formula & symmetry & functional & CBM effective mass [mₑ] \\
\hline
chalcopyrite silver selenogallate & I$\bar{4}$2d & r²SCAN+rVV10 & 0.11 \\
C12H24B2F8Na5NdO21 & R32 & r²SCAN+rVV10 & 16.00 \\
Ba$_2$MnTeO$_6$ & Fm$\bar{3}$m & r²SCAN+U & 0.36 \\
Th$_2$O(PO$_4$)$_2$ (dithorium oxide phosphate) & Cmce & r2SCAN meta-GGA & 4.20 \\